Calculated properties

With PET-MAD-S 1.6 (machine-learned potential), we obtain for the (100) surface of ScAlGe (P4/nmm) (15.4 Å film) a surface energy of 1.25 J/m2.

With PET-OMAD-S (machine-learned potential), we obtain for Cu2ZnSnSeTe3 (Cm) a volume of 26.7 Å³/atom.

Calculations on a free-standing 2D crystal of 1T-TiS2 (P-3m1) (3 ML) with rev-vdW-DF2 yield a density of states within about 0.2 eV of the Fermi level of 0.162 states/eV per atom.

With HISS, we obtain for a neutral O interstitial in magnesium zinc oxide MgZn7O8 (C2/m) (supercell size: 48 atoms) a computed widest gap near the Fermi level of 4.277 eV and a computed gap between filled and empty levels of 4.277 eV.

With r2SCAN+D4, we obtain for the (100) surface of Ba2Sr2P2O (I4/mmm) (12.1 Å film) an ionization energy of 2.24 eV.

With AM05, we obtain for the (010) surface plane of HfNb11 intermetallic (Cmmm) (film 13.9 angstroms in thickness) (remark: doubtful: it includes the strain energy of another functional's geometry) a surface energy of 2.40 J/m2.

Calculations on Sc5Ir4Ga intermetallic (P4/mmm) with PET-OMAD-S (machine-learned potential) (remark: without LO-TO splitting) yield a highest zone-center phonon frequency of 328 cm-1.

Calculations on the (10-10) surface plane of vanadium zinc nitride V2ZnN (P6_3/mmc) (film 7.4 angstroms in thickness) with r2SCAN meta-GGA yield a mean distance to the nearest neighbour of 2.094 Å, a distance between the film's outermost nuclei of 6.600 Å and a shortest distance between two atoms of 1.930 Å.

Calculations on the (101) surface plane of La4PdZn intermetallic (P4/mcc) (film 9.3 angstroms in thickness) with HSE06 hybrid DFT (remark: doubtful: it includes the strain energy of another functional's geometry) yield a surface energy of 0.70 J/m2.

Calculations on LaPdHg intermetallic (P-62m) with HSE06 hybrid DFT yield a density of states within about 0.2 eV of the Fermi level of 0.581 states/eV per atom.

Calculations on Co3PdNi2 intermetallic (P-6m2) with EAM (force field) yield a volume of 11.8 Å³/atom.

Calculations on Ti2Si5C7 (R3m) with N12 yield a computed widest gap near the Fermi level of 0.978 eV and a computed gap between filled and empty levels of 0.978 eV.

Calculations on the silver zinc fluoride Ag2ZnF5 (Cmcm) with SevenNet-0 (machine-learned potential) yield a formation energy of -1.49 eV/atom.

Calculations on Ba2Zn4Ga3Si (P-4m2) with optB88-vdW yield a density of states within about 0.4 eV of the Fermi level of 0.449 states/eV per atom.

Calculations on alpha-quartz GeO2 (10-11) (film 10.3 angstroms in thickness) with r2SCAN+D3(BJ) yield an ionization energy of 7.83 eV.

Calculations on the (001) surface plane of CoCu2 intermetallic (P2/m) (film 6.2 angstroms in thickness) with HSE06 hybrid DFT yield a computed band gap of 0.00 eV.